{"formula": "Pd₁₅MnHf₄", "sg": "P4/mmm, tetragonal", "xc": "r2SCAN", "volume per atom [Å3/atom]": 15.6}
{"formula": "Sr₂Si₃", "sg": "Cmcm, orthorhombic", "xc": "r2SCAN", "volume per atom [Å3/atom]": 24.6}
{"formula": "Au₆Ag₃Ti", "sg": "P2₁/m, monoclinic", "xc": "r2SCAN", "volume per atom [Å3/atom]": 17.3}
{"formula": "RhCuNa₂F₈", "sg": "P1̄, triclinic", "xc": "r2SCAN", "volume per atom [Å3/atom]": 13.2}
{"formula": "Na2Tl2PtO6", "sg": "C2/m", "xc": "r2SCAN", "volume per atom [Å3/atom]": 14.1}
{"formula": "Au₂ScCa", "sg": "P4/mmm, tetragonal", "xc": "r2SCAN", "volume per atom [Å3/atom]": 21.4}
{"formula": "Sr₃S₂Cl₂", "sg": "C2/m, monoclinic", "xc": "r²SCAN+rVV10", "volume per atom [Å3/atom]": 31.4}
{"formula": "BiKRbO₃", "sg": "C2/c, monoclinic", "xc": "r2SCAN", "volume per atom [Å3/atom]": 21.0}
{"formula": "MoFeMg₂O₆", "sg": "P1, triclinic", "xc": "r²SCAN+U", "volume per atom [Å3/atom]": 10.6}
{"formula": "Co3Nb(PO4)4", "sg": "Pm", "xc": "r²SCAN+U", "volume per atom [Å3/atom]": 11.9}
{"formula": "Y5AuSe4", "sg": "I4/m", "xc": "r2SCAN", "volume per atom [Å3/atom]": 24.5}
{"formula": "TiSc₃Na₃S₈", "sg": "R3̄m, rhombohedral", "xc": "r2SCAN", "volume per atom [Å3/atom]": 20.9}